First-principles data

AlGa$_{2}$ZnBa [I$\bar{4}$m2], neutral Ar interstitial defect ($\mathrm{Ar_{i}}$), 25-atom cell by r2SCAN+D3(BJ)+SOC → average DOS within approximately ±0.4 eV of the Fermi level 0.255 states/eV per atom
Au$_{3}$Ni$_{2}$Ti$_{3}$ [P$\bar{6}$2m], Hf-on-Ti substitution (HfTi), 1 in 9 by optB88-vdW (remark: doubtful: the average over energy may be far from the value at the Fermi level itself, and can even change the other way) → average DOS within approximately ±0.4 eV of the Fermi level 0.856 states/eV per atom
Rh$_{3}$Nb$_{2}$Ta [P4/mmm], neutral O interstitial defect ($\mathrm{O_{i}}$), 24-atom cell by DFT-r2SCAN → average DOS within approximately ±0.4 eV of the Fermi level 0.701 states/eV per atom
VZr$_{4}$CN$_{4}$ [Cm] by OFR2 → average DOS within approximately ±0.4 eV of the Fermi level 0.404 states/eV per atom
NbPtCu4 [F-43m], neutral Pt vacancy, 24-atom cell by rSCAN (remark: doubtful: the average over energy may be far from the value at the Fermi level itself, and can even change the other way) → average DOS within approximately ±0.4 eV of the Fermi level 0.506 states/eV per atom
In$_{6}$Ni [P4/mmm], Al-on-In substitution (AlIn) (site 3 of 3), 1 in 24 by BEEF-vdW → average DOS within approximately ±0.4 eV of the Fermi level 0.493 states/eV per atom
ZnPd$_{4}$Sc$_{2}$Y [R$\bar{3}$m], Lu-on-Y substitution (LuY), 1 in 4 by DFT-PBEsol → average DOS within approximately ±0.4 eV of the Fermi level 0.615 states/eV per atom
In$_{3}$ZnSc$_{12}$ [P4/mmm] by optB88-vdW → average DOS within approximately ±0.4 eV of the Fermi level 1.442 states/eV per atom
Bi$_{4}$La$_{8}$SbTe$_{3}$ [R$\bar{3}$m] by DFT-HSE06 → average DOS within approximately ±0.4 eV of the Fermi level 0.328 states/eV per atom
RhRu$_{3}$La$_{2}$Ge$_{4}$ [P$\bar{4}$m2], neutral Ge-site vacancy (VGe) (next to 1 Ge and 4 Ru), 30-atom cell by DFT-PBEsol → average DOS within approximately ±0.4 eV of the Fermi level 0.593 states/eV per atom
Fe$_{4}$VTa$_{3}$P$_{4}$ [Pm] by AM05 → average DOS within approximately ±0.4 eV of the Fermi level 0.544 states/eV per atom
V$_{2}$O$_{3}$ [R$\bar{3}$], Ti-on-vanadium substitution ($\mathrm{Ti_{V}}$) (site 2 of 3), 25% Ti by DFT-HSE06 → average DOS within approximately ±0.4 eV of the Fermi level 0.005 states/eV per atom, total spin magnetic moment of the cell 7 μ_B, largest atomic spin magnetic moment 2.253 μ_B
Mo$_{6}$VNb [P4/mmm] by DFT-PBEsol → average DOS within approximately ±0.4 eV of the Fermi level 0.551 states/eV per atom
TiAgAl2 [P4/mmm], neutral Ti-on-Ag antisite, 32-atom cell by SCAN → average DOS within approximately ±0.4 eV of the Fermi level 0.548 states/eV per atom
RuCaB [P4/nmm], neutral Ru interstitial ($\mathrm{Ru_{i}}$), 24-atom cell by DFT-HSE06 → average DOS within approximately ±0.4 eV of the Fermi level 0.410 states/eV per atom
Y$_{4}$AsSe$_{3}$ [I4/mmm] by DFT-PBEsol → average DOS within approximately ±0.4 eV of the Fermi level 0.410 states/eV per atom
D0c AlPt$_{3}$, Co-on-Al substitution (CoAl), 1 in 8 by DFT-PBEsol → average DOS within approximately ±0.4 eV of the Fermi level 0.686 states/eV per atom, electron spin polarization in an energy window around E$_{F}$ -15.69 %, largest atomic spin magnetic moment 2.255 μ_B
A15 SnV$_{3}$, Rh-on-Sn substitution ($\mathrm{Rh_{Sn}}$), 12.5% Rh by DFT-HSE06 → average DOS within approximately ±0.4 eV of the Fermi level 0.822 states/eV per atom
Pt$_{3}$S$_{2}$Se$_{2}$Te$_{2}$ [P3m1], P-on-S substitution (PS) (site 2 of 2), 1 in 8 by rVV10 → average DOS within approximately ±0.4 eV of the Fermi level 0.330 states/eV per atom
Al$_{4}$GaBa$_{2}$Si$_{3}$ [P$\bar{4}$m2], neutral antisite Ba on the Ga sublattice (BaGa), 40-atom cell by DFT-PBEsol → average DOS within approximately ±0.4 eV of the Fermi level 0.446 states/eV per atom
Ga$_{3}$RhSc$_{3}$Si$_{2}$ [P31m], Zr-on-Sc substitution (ZrSc), 1 in 9 by DFT-HSE06 → average DOS within approximately ±0.4 eV of the Fermi level 0.261 states/eV per atom
Ba6Cu3AlGa20 [C222] by HSE12s (remark: doubtful) → average DOS within approximately ±0.4 eV of the Fermi level 0.300 states/eV per atom
GaIr$_{2}$Ca$_{3}$ [R$\bar{3}$c], neutral Ir-site vacancy (VIr), 24-atom cell by DFT-PBEsol → average DOS within approximately ±0.4 eV of the Fermi level 0.541 states/eV per atom
Ga$_{4}$InPt$_{3}$Ca$_{2}$ [C222], Ge-on-Ga substitution (GeGa) (site 1 of 3), 1 in 12 by vdW-DF3-opt2 → average DOS within approximately ±0.4 eV of the Fermi level 0.455 states/eV per atom